Computed values

- layer of F adatoms on the Si-terminated (111) surface of C54-phase TiSi$_{2}$, in-plane cell area 1.36 nm²: r2SCAN+rVV10//rev-vdW-DF2 (remark: not checked against measurements; the surface itself rearranges; lies above a mixture of thinner and denser layers in rev-vdW-DF2) average formation energy per adsorbate with respect to F$_{2}$ gas, 2.2 adsorbates/nm² -4.11 eV
- F/Mo(321) adlayer system with atomic F, in-plane cell area 1.11 nm²: r2SCAN+rVV10//rev-vdW-DF2 (remark: the surface itself rearranges; may be far too high, as forms that rebuild the surface were set aside) average formation energy per adsorbate with respect to F$_{2}$ gas, 21.6 adsorbates/nm² -3.79 eV